Simulation summary

* tetragonal magnesium boron nitride (space group P4/mmm), (100) in-plane biaxial strain of +1.5%, no out-of-plane cell relaxation: GLLB-SC computed band gap 1.8 eV
* D019 Fe3Ga (space group P63/mmc), [0001] axis strained uniaxially by +1%: LDA density of states within about 0.2 eV of the Fermi level 0.887 states/eV per atom, spin polarisation near the Fermi level 22.44 %, largest spin moment on one atom 2.000 μB, energy relative to the unstrained cell 1.088 meV/atom, uniaxial stress, positive in tension 3.026 GPa; vs observed: unstrained Fe3Ga (Fm-3m): ordered moment 2.18 μB (for Fe, 298 K, site D)
* hexagonal CdMgSe3Zn (space group P63mc): SCAN+rVV10 hole mass (harmonic mean over directions) 0.493 m_e
* In7P3As3Sb (space group Imm2): r²SCAN lattice constant a 4.306 Å, lattice constant b 4.307 Å, lattice constant c 42.52 Å, density 5.236 g/cm³, mean distance to the nearest neighbour 2.615 Å, shortest distance from As to its first shell of neighbours 2.639 Å
* tetragonal Co4Pd4Pt5 (space group I4/m): EAM (force field) volume 14 Å³/atom
* Ta7Fe6 (space group R-3m): WC density of states within about 0.4 eV of the Fermi level 0.999 states/eV per atom, spin polarisation near the Fermi level -8.03 %, largest spin moment on one atom 1.545 μB
* rhombohedral SeTe2 (space group R3m), at p = 1 GPa: HSE06+D3 volume 29 Å³/atom
* orthorhombic Ba5Mg (space group Cmmm): r²SCAN formation energy 0.0 eV/atom
* triclinic CuO6Y3 (space group P-1): PBEsol volume 13 Å³/atom
* cubic CoCuNiTi (space group F-43m): r²SCAN (remark: doubtful: a missing or small moment may come from starting with too little spin, or none) volume 12 Å³/atom
* triclinic O11Sc2Si4 (space group P-1), at p = 6 GPa: G0W0+BSE binding energy of the lowest direct exciton 1.468 eV, energy of the lowest bright exciton 6.335 eV, refractive index at 589 nm with excitons 1.651
* NiAs-type niobium monosulfide, [1-100] axis strained uniaxially by +1.5%: HSE12 computed band gap 0.0 eV
* monoclinic Ge4Si3 (space group C2/m): GFN1-xTB (tight binding) computed band gap 0.4 eV
* Ti3Ni4Ge4 (space group Immm), +1% biaxial strain in the (001) plane: rVV10 computed band gap 0.0 eV
* CuNi5Zn2 (space group I4/mmm): r²SCAN density of states within about 0.2 eV of the Fermi level 0.770 states/eV per atom, spin polarisation near the Fermi level -56.81 %, largest spin moment on one atom 0.516 μB
* NaLaSi2O6 (space group P4/mmm): revTPSS computed band gap 3.4 eV